First-principles data

## (001)-oriented B33 ZrNi surface (space group Cmcm), film thickness 6.0 Å
SevenNet-0 (machine-learned potential) results
surface energy γ: 1.7 J m⁻²

## MnAu2Al (space group Fm-3m), (110) surface, 4.5 Å film
RPBE results
remark: doubtful: it includes the strain energy of another functional's geometry
surface energy γ: 0.7 J m⁻²